Computed values

With r2SCAN0, we obtain for K8Au4P2BiSb (Imm2) (remark: doubtful: it includes the strain energy of another functional's geometry) an alloy formation enthalpy from the Amm2 parent compounds K4Au2PBi and K4Au2PSb of 0.162 meV atom⁻¹.